Simulation summary

formula & method & remark & dissociation energy (T = 0 K) [eV] \\
\hline
gas-phase dissociation Ge(tBu)Cl3⁺ → Ge(tBu)Cl2 + Cl⁺ & ωB97M-V//ωB97X-D3(BJ) & not checked against measurements & 7.56 \\